Calculated properties

| formula | case | functional | remark | result |
|---|---|---|---|---|
| diamond cubic silicon | defect pair of a substitutional S impurity and a substitutional C impurity, charge 0, C3v symmetry, local vibrational mode: the only one, 2-fold degenerate | PBEsol at r2SCAN's lattice | - | vibrational wavenumber in the harmonic approximation using a cell with 64 sites and a single k point 792 1/cm |
| amorphous SiO2 with 4.1 OH per nm² | band of the bend of OH bonded to Si (mixed with the Si-O stretch of OH bonded to Si; motion of the slab's own bonds; the 3rd highest in wavenumber of 3 such; one mode per cell) at the reacting site before the step O-H* + Si(nPr)(OMe)3 → O-Si(nPr)(OMe)2* + MeOH, 1.5 nm² cell | rev-vdW-DF2 | such values missed their lab check in r2SCAN+rVV10; one small patch, and a learned potential made the glass; less sure, as it couples to atoms that were held | harmonic frequency ω 817 1/cm |